formula; space group; functional; result
Ba9N2Sn3; P-3m1, trigonal; r2SCAN meta-GGA; states at the Fermi level 0.17 per eV per atom
As3SiZn2; Imm2, orthorhombic; r2SCAN meta-GGA; "unscreened plasma energy of free electrons 3.35 eV; least unscreened plasma energy over polarisations 0.95 eV; lowest plasmon 16.47 eV; sunlight absorbed by an opaque piece 60 %; daylight through a 10 nm film 65 %; width of hyperbolic range 1.50 eV"
EuHPZn; P63mc, hexagonal; r2SCAN meta-GGA; "quadrupole coupling size (H) 0.026 MHz; highest NQR line (H) 0.019 MHz"
C2H6NiO6; P21/c; r²SCAN+U+rVV10; "elastic constant (C11) 60.7 GPa; elastic constant (C12) 26.9 GPa; elastic constant (C13) 31.1 GPa; elastic constant (C22) 43.2 GPa; elastic constant (C23) 29.5 GPa; elastic constant (C33) 56.8 GPa"